DFT results

We ran r2SCAN on Ir2LaMg3PdY2 [Amm2] and found that its unscreened free-electron (Drude) plasma energy is 2.98 eV, its smallest eigenvalue of the unscreened plasma frequency tensor is 2.57 eV, its lowest plasmon energy is 12.14 eV, its localised surface plasmon Q factor (−ε_1/ε_2) for 633 nm light is 0.19, its solar absorptance α_s (opaque) is 39 % and its luminous transmittance of a 10 nm thick film is 25 %.